First-principles data

ordered Sc$_{0.5}$In$_{0.5}$N [#31], uniaxial [001] strain of +1.6% by r²SCAN => lowest q = 0 optical phonon frequency ν$_{opt}$ (minus sign if imaginary) 97.06 1/cm, orientationally averaged electronic relative permittivity ε$_{r}$,∞ 6.369, directionally averaged long-wavelength refractive index 2.524
ordered InTe$_{0.5}$Se$_{0.5}$ [#160] by PET-OMat-S+D3(BJ) (machine-learned potential) => lowest q = 0 optical phonon frequency ν$_{opt}$ (minus sign if imaginary) 35.21 1/cm
Hg$_{3}$Mg$_{2}$S$_{4}$Se [#160] by SevenNet-0 (machine-learned potential) => lowest q = 0 optical phonon frequency ν$_{opt}$ (minus sign if imaginary) 20.29 1/cm
NiO [P42/mmc], -1% uniaxial strain along [100] by rigid-ion Morse (force field) => lowest q = 0 optical phonon frequency ν$_{opt}$ (minus sign if imaginary) 95.03 1/cm
GaInPSb [#160] by PET-OMAD-S (machine-learned potential) => lowest q = 0 optical phonon frequency ν$_{opt}$ (minus sign if imaginary) 30.64 1/cm
Cd2AsCl [P3m1], -2.4% biaxial strain in the (0001) plane by PET-OMAD-S+D3(BJ) (machine-learned potential) => lowest q = 0 optical phonon frequency ν$_{opt}$ (minus sign if imaginary) 21.22 1/cm
GeIn$_{2}$O$_{7}$Si [#8] by GGA-PBEsol => lowest q = 0 optical phonon frequency ν$_{opt}$ (minus sign if imaginary) 104.1 1/cm
S$_{2}$Sn, 2D slab, +4% uniaxial strain along the shortest lattice vector, other dimensions fixed by MACE-MPA-0 (machine-learned potential) => lowest q = 0 optical phonon frequency ν$_{opt}$ (minus sign if imaginary) 190.6 1/cm
CdSeSnTe [#156] by PET-OMat-S (machine-learned potential) => lowest q = 0 optical phonon frequency ν$_{opt}$ (minus sign if imaginary) 39.88 1/cm
Ge$_{2}$Sb$_{2}$SeTe$_{4}$ [#8] by MACE-MPA-0 (machine-learned potential) => lowest q = 0 optical phonon frequency ν$_{opt}$ (minus sign if imaginary) -112.2 1/cm
ordered MgS$_{0.5}$Se$_{0.5}$ [#166], (11$\bar{2}$0)-plane biaxial strain: +2.4%, cell clamped out of plane by PET-OMat-S (machine-learned potential) => lowest q = 0 optical phonon frequency ν$_{opt}$ (minus sign if imaginary) 107.1 1/cm
HfTe$_{2}$ [#164], biaxial ε$_{∥}$ = +2%, (0001) plane by PBE+D3(BJ) => lowest q = 0 optical phonon frequency ν$_{opt}$ (minus sign if imaginary) 97.15 1/cm
low quartz (O$_{2}$Si) by GGA-PBEsol => lowest q = 0 optical phonon frequency ν$_{opt}$ (minus sign if imaginary) 121.5 1/cm, orientationally averaged electronic relative permittivity ε$_{r}$,∞ 2.481; vs expt.: electronic permittivity = 2.4 (α-quartz)
BP [P-6m2] by LDA => lowest q = 0 optical phonon frequency ν$_{opt}$ (minus sign if imaginary) 41.14 1/cm
Sr2LuIn [Fm-3m] by PET-OMat-S (machine-learned potential) => lowest q = 0 optical phonon frequency ν$_{opt}$ (minus sign if imaginary) 53.76 1/cm
Cd$_{3}$MgO$_{6}$Zn$_{2}$ [#157], uniaxial [11$\bar{2}$0] strain of -0.5% by r²SCAN => lowest q = 0 optical phonon frequency ν$_{opt}$ (minus sign if imaginary) 70.93 1/cm
ordered CdS$_{0.5}$Se$_{0.5}$ [#31] by revPBE => lowest q = 0 optical phonon frequency ν$_{opt}$ (minus sign if imaginary) 41.12 1/cm
GaAl2P3 [I-4m2] by GGA-PBEsol => lowest q = 0 optical phonon frequency ν$_{opt}$ (minus sign if imaginary) 106.8 1/cm, orientationally averaged electronic relative permittivity ε$_{r}$,∞ 9.046, directionally averaged long-wavelength refractive index 3.008
AlGaSe$_{4}$Zn [#82], at p = 1 GPa by r²SCAN => lowest q = 0 optical phonon frequency ν$_{opt}$ (minus sign if imaginary) 83.21 1/cm, orientationally averaged electronic relative permittivity ε$_{r}$,∞ 6.214, directionally averaged long-wavelength refractive index 2.493, optical anisotropy Δn (n$_{e}$ − n$_{o}$) 0.027
Ge9Si [I-4m2], +1.5% shear strain between [100] and [001] by GFN1-xTB (tight binding) => lowest q = 0 optical phonon frequency ν$_{opt}$ (minus sign if imaginary) 49.95 1/cm
AgInLa$_{6}$ [#187] by GGA-PBEsol => lowest q = 0 optical phonon frequency ν$_{opt}$ (minus sign if imaginary) -45.32 1/cm
GaGeSc$_{3}$ [#221] by PET-OMAD-S (machine-learned potential) => lowest q = 0 optical phonon frequency ν$_{opt}$ (minus sign if imaginary) -34.87 1/cm
LiNbO3 [P4mm], +1.12% shear strain between [001] and [110] by MACE-MPA-0 (machine-learned potential) => lowest q = 0 optical phonon frequency ν$_{opt}$ (minus sign if imaginary) 185.8 1/cm
Sc3Y2N5 [I4/mmm] by PET-OMAD-S (machine-learned potential) => lowest q = 0 optical phonon frequency ν$_{opt}$ (minus sign if imaginary) 126.0 1/cm